Calculated properties

Task: estimate the r2SCAN+rVV10 result for a surface Al atom (bonded to 3 N; 2.0 Å below the adsorbate-free surface's top heavy atom) beside reacted ZnEt2 (split into C2H5Zn (on F) and C2H5 (on Al)) on AlN(0001) with 3/4 ML of F (1 ML = one per top-layer Al atom) (surface coverage 1.00 nm⁻²) (remark: the slab has an unscreened polarization field; other products may be lower).
Answer: minimum Al–N bond length 1.82 Å and d$_{max}$(Al–N) 1.83 Å